Computed values

r2SCAN run on Cs2Bi2O5 (P1), -2.25% uniaxial strain along [100] (remark: doubtful: this method may have relaxed the cell to another structure than the given one) finished: lowest q = 0 optical phonon frequency ν_opt (minus sign if imaginary) = 45.33 cm-1, orientationally averaged electronic relative permittivity εr,∞ = 3.614
LDA run on Ga2SeS (R3m) finished: calculated smallest direct gap = 1.105 eV
rVV10 run on GaCl2I (P-1) (remark: without LO-TO splitting) finished: highest-frequency Γ mode without LO–TO splitting = 386 cm-1
LDA run on tetragonal Ag1 Ca4 Zn1 (P4/mmm) finished: density of states within about 0.2 eV of the Fermi energy = 0.903 states/eV per atom